Computed values

| Compound | Symmetry | Theory | Result |
|---|---|---|---|
| orthorhombic Ac1 C2 Na1 O6 | Pmc2_1, #26 | r2SCAN | second-order elastic constant C11 154 GPa; second-order elastic constant C12 27.0 GPa; second-order elastic constant C13 49.8 GPa; second-order elastic constant C22 124 GPa; second-order elastic constant C23 52.7 GPa; second-order elastic constant C33 94.9 GPa |
| MnAuTe2 | P21/m | r2SCAN+rVV10 | abs(m_spin) on Mn (SOC) 4.03 μ_B |
| rhombohedral As2 Ca1 Ce1 | R-3m, #166 | r2SCAN+rVV10 | ΔE(VB1–VB2) 0.00 eV |
| NbFeAl | Amm2 | r2SCAN | net magnetization 0.26 T; spin polarization at the Fermi level 25 % |
| triclinic Ag3 Cl1 F3 | P-1, #2 | r2SCAN | principal EFG component Vzz at the Cl site 11.9 ×10²¹ V/m²; η of the EFG at Cl 0.30; Cl quadrupolar coupling magnitude 23.4 MHz; position of the highest-frequency peak in the chlorine NQR spectrum 11.9 MHz |
| Hf2ZrC2 | R-3m | r2SCAN | incompressibility 163 GPa |
| monoclinic Ag2 Bi1 S4 Y1 | P2/m, #10 | r2SCAN | average volume of silver atoms by Bader partitioning 19.0 Å3; average volume of yttrium atoms by Bader partitioning 14.5 Å3; average volume of bismuth atoms by Bader partitioning 21.2 Å3; average volume of sulfur atoms by Bader partitioning 25.3 Å3 |
| tetragonal Ag1 La2 Ni4 Sb3 | P-4m2, #115 | r2SCAN | n(Ag 4d) per atom summed over filled states 9.8; occupied Ag 4d band center relative to the Fermi level -5.18 eV; n(Sb 5s) per atom summed over filled states 1.5; occupied Sb 5s band center relative to the Fermi level -10.13 eV; n(Sb 5p) per atom summed over filled states 3.7; occupied Sb 5p band center relative to the Fermi level -3.59 eV |